First-principles data

Q: What does r²SCAN+rVV10 give for ScSe3Y (Pnma)?
A: The total magnetic moment per atom is 0.00 μ_B/atom.

Task: estimate the r²SCAN+rVV10 result for Cl6Cu2U (P-62m).
Answer: mean atomic volume 21.5 A^3/atom

Q: What does r²SCAN+rVV10 give for Br3IMo (P21/m)?
A: The largest site-resolved magnetic moment is 1.88 Bohr magnetons and the magnetization is 0.00 T.

Task: estimate the r2SCAN result for MgNb2O12Pb4Ti (Pmm2).
Answer: mass per unit volume 8.03 g/cm3, energy above the convex hull of competing phases 19 meV atom⁻¹ and cohesive energy (E_coh) 5.59 eV/atom

Q: What does r²SCAN+rVV10 give for Ba3Yb2O5Cl2 (I4/mmm)?
A: The mass per unit volume is 6.49 g/cm3, the energy above the convex hull of competing phases is -35 meV atom⁻¹ and the cohesive energy (E_coh) is 5.59 eV/atom.

Q: What does r²SCAN+rVV10 give for BrGeN (Cm)?
A: The mean atomic volume is 22.2 A^3/atom.

Task: estimate the r²SCAN+U result for Ni6O8Si (Fm-3m).
Answer: incompressibility 195 GPa

Q: What does a learned potential, on a structure that the potential relaxed and DFT didn't give for CoCuF6Li (P321)?
A: The MLIP-relaxed volume (no DFT relaxation) is 10.65 A^3/atom, the E_f (MLIP energy and geometry, not DFT-relaxed) is -2.247 eV/atom and the machine-learned force field energy above the hull of competing phases (MLFF-optimised geometry, not optimised by DFT) is 23 meV atom⁻¹.